{"formula": "CoSn", "sg": "P6/mmm", "xc": "DFT (r2SCAN)", "number of electrons in occupied 3d states per Co atom": 8.0, "Co 3d-band center vs. EF (occupied states) [eV]": -2.16, "number of electrons in occupied 5s states per Sn atom": 1.5, "Sn 5s-band center vs. EF (occupied states) [eV]": -8.11, "number of electrons in occupied 5p states per Sn atom": 2.8, "Sn 5p-band center vs. EF (occupied states) [eV]": -3.92}
{"formula": "CoGa₂MnRh₄", "sg": "P4/mmm", "xc": "DFT (r2SCAN)", "number of electrons in occupied 3d states per Mn atom": 5.5, "Mn 3d-band center vs. EF (occupied states) [eV]": -2.67, "number of electrons in occupied 3d states per Co atom": 7.5, "Co 3d-band center vs. EF (occupied states) [eV]": -3.10, "number of electrons in occupied 4d states per Rh atom": 8.4, "Rh 4d-band center vs. EF (occupied states) [eV]": -2.76}
{"formula": "Ag₂CoF₇Ni", "sg": "Imma", "xc": "r²SCAN+U", "number of electrons in occupied 2p states per F atom": 5.7, "F 2p-band center vs. VBM (occupied states) [eV]": -4.25}
{"formula": "BaLa₂Rh", "sg": "R3m", "xc": "DFT (r2SCAN)", "number of electrons in occupied 4d states per Rh atom": 8.3, "Rh 4d-band center vs. EF (occupied states) [eV]": -2.82}
{"formula": "BaNiS₃Ta", "sg": "P2₁/m", "xc": "DFT (r2SCAN)", "number of electrons in occupied 5p states per Ba atom": 6.0, "Ba 5p-band center vs. VBM (occupied states) [eV]": -13.91, "number of electrons in occupied 3d states per Ni atom": 8.9, "Ni 3d-band center vs. VBM (occupied states) [eV]": -1.86, "number of electrons in occupied 5d states per Ta atom": 3.9, "number of electrons in occupied 3p states per S atom": 4.8}
{"formula": "BaFeS₅Sm₂", "sg": "I4/mcm", "xc": "DFT (r2SCAN)", "number of electrons in occupied 5p states per Ba atom": 6.0, "Ba 5p-band center vs. VBM (occupied states) [eV]": -13.29, "number of electrons in occupied 5d states per Sm atom": 1.9, "number of electrons in occupied 3d states per Fe atom": 6.4, "Fe 3d-band center vs. VBM (occupied states) [eV]": -3.46, "number of electrons in occupied 3p states per S atom": 4.9}
{"formula": "SrLaPd", "sg": "C2/m", "xc": "DFT (r2SCAN)", "number of electrons in occupied 5d states per La atom": 2.2, "La 5d-band center vs. EF (occupied states) [eV]": -1.55, "number of electrons in occupied 4f states per La atom": 0.1, "La 4f-band center vs. EF (occupied states) [eV]": -2.12, "number of electrons in occupied 4d states per Pd atom": 9.4, "Pd 4d-band center vs. EF (occupied states) [eV]": -3.22}
{"formula": "MnO₆RhSb", "sg": "C2/c", "xc": "r²SCAN+U", "number of electrons in occupied 3d states per Mn atom": 4.9, "Mn 3d-band center vs. EF (occupied states) [eV]": -3.97, "number of electrons in occupied 4d states per Rh atom": 7.0, "Rh 4d-band center vs. EF (occupied states) [eV]": -3.32, "number of electrons in occupied 5s states per Sb atom": 0.7, "Sb 5s-band center vs. EF (occupied states) [eV]": -8.70}
{"formula": "CoGa₃Rh₄", "sg": "Pmmm", "xc": "DFT (r2SCAN)", "number of electrons in occupied 3d states per Co atom": 7.6, "Co 3d-band center vs. EF (occupied states) [eV]": -2.36, "number of electrons in occupied 4d states per Rh atom": 8.4, "Rh 4d-band center vs. EF (occupied states) [eV]": -2.82, "number of electrons in occupied 4s states per Ga atom": 1.0, "Ga 4s-band center vs. EF (occupied states) [eV]": -7.82}
{"formula": "CoCr", "sg": "Pm-3m", "xc": "DFT (r2SCAN)", "number of electrons in occupied 3d states per Cr atom": 5.2, "Cr 3d-band center vs. EF (occupied states) [eV]": -2.05, "number of electrons in occupied 3d states per Co atom": 7.7, "Co 3d-band center vs. EF (occupied states) [eV]": -2.33}
{"formula": "Sr5Si2As", "sg": "I4/mcm", "xc": "DFT (r2SCAN)", "number of electrons in occupied 3p states per Si atom": 4.1, "Si 3p-band center vs. VBM (occupied states) [eV]": -1.54, "number of electrons in occupied 4s states per As atom": 1.8, "As 4s-band center vs. VBM (occupied states) [eV]": -10.20, "number of electrons in occupied 4p states per As atom": 4.9, "As 4p-band center vs. VBM (occupied states) [eV]": -2.19}
{"formula": "Bi₂MnO₈Te", "sg": "C2/m", "xc": "r²SCAN+U", "number of electrons in occupied 6s states per Bi atom": 1.6, "Bi 6s-band center vs. EF (occupied states) [eV]": -8.46, "number of electrons in occupied 6p states per Bi atom": 1.2, "Bi 6p-band center vs. EF (occupied states) [eV]": -4.95, "number of electrons in occupied 3d states per Mn atom": 4.9, "Mn 3d-band center vs. EF (occupied states) [eV]": -4.07}
{"formula": "CsCoUS3", "sg": "Cmcm", "xc": "r²SCAN+rVV10", "number of electrons in occupied 5p states per Cs atom": 6.0, "Cs 5p-band center vs. EF (occupied states) [eV]": -9.35, "number of electrons in occupied 3d states per Co atom": 7.6, "Co 3d-band center vs. EF (occupied states) [eV]": -2.53, "number of electrons in occupied 6d states per U atom": 2.5, "number of electrons in occupied 5f states per U atom": 3.0}
{"formula": "O₈TaTi₃", "sg": "P1", "xc": "r²SCAN+U", "number of electrons in occupied 3d states per Ti atom": 1.9, "Ti 3d-band center vs. VBM (occupied states) [eV]": -5.05, "number of electrons in occupied 5d states per Ta atom": 2.3, "Ta 5d-band center vs. VBM (occupied states) [eV]": -6.32, "number of electrons in occupied 2p states per O atom": 4.9, "O 2p-band center vs. VBM (occupied states) [eV]": -4.93}
{"formula": "FeGe₂In₃La₃", "sg": "P-62m", "xc": "DFT (r2SCAN)", "number of electrons in occupied 5s states per In atom": 1.1, "In 5s-band center vs. EF (occupied states) [eV]": -5.66, "number of electrons in occupied 5p states per In atom": 2.0, "In 5p-band center vs. EF (occupied states) [eV]": -2.69, "number of electrons in occupied 4s states per Ge atom": 1.3, "Ge 4s-band center vs. EF (occupied states) [eV]": -8.30}
{"formula": "Cl₃STc", "sg": "P-1", "xc": "r²SCAN+rVV10", "number of electrons in occupied 4d states per Tc atom": 5.4, "Tc 4d-band center vs. VBM (occupied states) [eV]": -3.23, "number of electrons in occupied 3p states per S atom": 4.1, "S 3p-band center vs. VBM (occupied states) [eV]": -3.55, "number of electrons in occupied 3p states per Cl atom": 5.3, "Cl 3p-band center vs. VBM (occupied states) [eV]": -3.46}
{"formula": "CaNiN (calcium nickel nitride)", "sg": "P4₂/mmc", "xc": "DFT (r2SCAN)", "number of electrons in occupied 3d states per Ni atom": 8.7, "Ni 3d-band center vs. EF (occupied states) [eV]": -2.16, "number of electrons in occupied 2p states per N atom": 4.6, "N 2p-band center vs. EF (occupied states) [eV]": -4.08}
{"formula": "Li2PaSnSe4", "sg": "P2/m", "xc": "DFT (r2SCAN)", "number of electrons in occupied 4p states per Se atom": 4.7, "Se 4p-band center vs. VBM (occupied states) [eV]": -3.11}
{"formula": "Li₂S₄ScTi", "sg": "P2/m", "xc": "DFT (r2SCAN)", "number of electrons in occupied 3d states per Sc atom": 1.7, "number of electrons in occupied 3d states per Ti atom": 2.6, "Ti 3d-band center vs. EF (occupied states) [eV]": -2.97, "number of electrons in occupied 3p states per S atom": 4.9, "S 3p-band center vs. EF (occupied states) [eV]": -3.79}
{"formula": "AsCuO₅Ru", "sg": "P-1", "xc": "DFT (r2SCAN)", "number of electrons in occupied 3d states per Cu atom": 9.4, "Cu 3d-band center vs. VBM (occupied states) [eV]": -2.13, "number of electrons in occupied 4d states per Ru atom": 6.2, "Ru 4d-band center vs. VBM (occupied states) [eV]": -2.61, "number of electrons in occupied 4s states per As atom": 0.6, "As 4s-band center vs. VBM (occupied states) [eV]": -11.06}
{"formula": "Cl₄I₃K₈", "sg": "C2/m", "xc": "r²SCAN+rVV10", "number of electrons in occupied 3p states per K atom": 5.9, "K 3p-band center vs. VBM (occupied states) [eV]": -15.98, "number of electrons in occupied 5p states per I atom": 5.7, "I 5p-band center vs. VBM (occupied states) [eV]": -4.57, "number of electrons in occupied 3p states per Cl atom": 5.8, "Cl 3p-band center vs. VBM (occupied states) [eV]": -5.16}
{"formula": "Ba6Au2I3Br", "sg": "C2/m", "xc": "r²SCAN+rVV10", "number of electrons in occupied 5p states per Ba atom": 6.0, "Ba 5p-band center vs. VBM (occupied states) [eV]": -14.55, "number of electrons in occupied 5d states per Au atom": 9.8, "Au 5d-band center vs. VBM (occupied states) [eV]": -4.52, "number of electrons in occupied 5p states per I atom": 5.7, "I 5p-band center vs. VBM (occupied states) [eV]": -5.00}
{"formula": "CsFePuS₃", "sg": "P2₁/m", "xc": "r²SCAN+rVV10", "number of electrons in occupied 5p states per Cs atom": 6.0, "Cs 5p-band center vs. EF (occupied states) [eV]": -9.12, "number of electrons in occupied 3d states per Fe atom": 6.4, "Fe 3d-band center vs. EF (occupied states) [eV]": -3.53, "number of electrons in occupied 6d states per Pu atom": 2.1, "number of electrons in occupied 5f states per Pu atom": 5.3}
{"formula": "F₆Mn₃S₂Si", "sg": "C2", "xc": "r²SCAN+U", "number of electrons in occupied 2p states per F atom": 5.7, "F 2p-band center vs. VBM (occupied states) [eV]": -5.53}